First-principles data

Formula, Space group, Method, Calculated VBM–CBM gap [eV]
sodium vanadium fluoride NaVF3, #62, HSE06, 3.6